Computed values

Zn₂Sc₂O₅ [R3m], Y_Sc defect (5-fold site), 1 in every 8 substituted by GGA-PBEsol -> energy of substitution 1.14 eV
zinc-blende HgS, Ti_Hg defect, 1 in every 27 substituted by MACE-MPA-0 (machine-learned potential) -> energy of substitution -2.47 eV
Mg₃Y₂SiGe [P-1] by r²SCAN-L -> mean density of states in a window of roughly ±0.4 eV centred on EF 0.482 states/eV per atom
Mo₂Zr₂C₃ [P-1], Cl_C defect (next to 3 Mo and 3 Zr), 1 in every 15 substituted by LDA -> mean density of states in a window of roughly ±0.4 eV centred on EF 0.445 states/eV per atom
AlFe₂Ge [Pm-3m], Al_Ge (q = 0) defect (site 2 of 2), 32 atoms per supercell by r²SCAN -> mean density of states in a window of roughly ±0.4 eV centred on EF 0.616 states/eV per atom, spin polarization near the Fermi level -38.37 %, net spin magnetisation per cell 3.94 Bohr magnetons, maximum local spin moment 1.034 Bohr magnetons
TiNbW2N4 [Amm2] by r²SCAN+SOC -> mean density of states in a window of roughly ±0.4 eV centred on EF 0.262 states/eV per atom
InSb2S4F [C2/m] by SevenNet-0+D3(BJ) (machine-learned potential) -> B0 39 GPa
Sc2RhGeSi [C2/m] by HSE -> calculated band gap 0.00 eV
CdLiRbS₂ [C2/m], (010) surface, 4.2 Å slab by HSE -> calculated band gap 3.35 eV
Y2PTe [R-3m], neutral Te vacancy, 28-atom cell by GAM -> mean density of states in a window of roughly ±0.4 eV centred on EF 0.397 states/eV per atom
ilmenite-type TiZnO₃ [R-3], (10-11) surface, 12.5 Å slab by HISS (remark: doubtful: it includes the strain energy of another functional's geometry) -> surface energy γ 1.22 J/m²
TiHfSi [P-62m] by OFR2 -> mean density of states in a window of roughly ±0.2 eV centred on EF 0.498 states/eV per atom
NiF₂ [Cmmm], Al_Ni defect, 1 in every 8 substituted by r²SCAN -> length of lattice vector a 6.607 Å, lattice constant b 6.527 Å, unit-cell parameter c 3.064 Å, average of the 6 shortest interatomic distances from the doping site 1.824 Å, per-atom volume change ΔV/V0 0.017 %
Ga₂CuAsTe₂ [F222] by r²SCAN -> length of lattice vector a 5.883 Å, lattice constant b 5.884 Å, unit-cell parameter c 17.85 Å, density ρ 5.731 g/cm^3, average nearest-neighbor distance 2.517 Å, average distance d_avg from Cu to the 4 nearest atoms 2.545 Å
wolframite-type TaGaO₄, Bi_Ta defect, 1 in every 8 substituted by mBEEF (remark: doubtful: it includes the strain energy of another functional's geometry) -> energy of substitution 7.72 eV
Cr3Rh4 [I4/mmm] by r²SCAN+rVV10 -> mean density of states in a window of roughly ±0.2 eV centred on EF 0.902 states/eV per atom
SnNi₂Sb [Pmmn], (001) surface, 13.5 Å slab by LDA -> work function φ 4.60 eV
Zr₅Se₃S [Cm] by r²SCAN -> calculated band gap 0.00 eV
K2AuCoO4 [Pm], Ni substituting for Co, 1 in 4 by GGA-PBEsol -> net spin magnetisation per cell 7 Bohr magnetons, maximum local spin moment 1.504 Bohr magnetons
PdF₃ [P321] by HSE -> calculated band gap 0.00 eV
Sn₂GaAg [P4/mmm], Ge_Sn defect, x_Ge = 25% by LDA -> mean density of states in a window of roughly ±0.4 eV centred on EF 0.359 states/eV per atom
Ga₃Pd₂RhMg₃ [P-62m], Li_Mg defect, 1 in every 9 substituted by r²SCAN -> length of lattice vector a 7.266 Å, unit-cell parameter c 3.127 Å, average of the 13 shortest interatomic distances from the doping site 2.870 Å, per-atom volume change ΔV/V0 -0.751 %
Al₂CuNi₃ [Cmmm], (100) surface, 5.2 Å slab by HSE12s (remark: doubtful: the k-mesh, or the interpolation on it, may be too coarse) -> work function φ 4.45 eV
CaRbBrI₂ [P2₁/m], S_Br defect, 1 in every 6 substituted by GGA-PBEsol (remark: doubtful: the result may have an error that comes from the set-up or the analysis) -> maximum local spin moment 0.539 Bohr magnetons
Bi₅Hf₄Sb₃ [Fmm2] by OFR2 -> formation energy per atom -0.20 eV/atom
Sn₂Pd₃Au₂ [C2/m] by r²SCAN -> length of lattice vector a 9.114 Å, lattice constant b 4.088 Å, unit-cell parameter c 6.655 Å, density ρ 12.89 g/cm^3, average nearest-neighbor distance 2.772 Å, angle between the a and c axes of the conventional cell 99.02 °
cubic Laves phase Co₂Nb, Ti_Co defect, 1 in every 16 substituted by rSCAN -> energy of substitution -0.64 eV
AlBi₂ScO₆ [P2₁/c] by MACE-MPA-0 (machine-learned potential) -> B0 164 GPa
TiAl3-type Pd₃Ta, Re_Pd defect (site 2 of 2), x_Re = 3.7% by r²SCAN+SOC -> mean density of states in a window of roughly ±0.4 eV centred on EF 0.463 states/eV per atom
NaN3 [R-3m], neutral O interstitial, 32-atom cell, N-rich by MACE-MPA-0 (machine-learned potential) -> E_form 0.46 eV
MgCdHgS3 [Cm], neutral Hg vacancy (site 2 of 2), 24-atom cell by TASK (remark: doubtful: the moment doesn't fit the electron count, so bands are partly filled on this k-mesh) -> calculated max. energy gap near EF 2.152 eV, calculated energy gap between occupied and unoccupied states 0.000 eV
Zr₃HfCN₃ [P4mm], (110) surface, 11.4 Å slab by r²SCAN -> surface energy γ 1.63 J/m²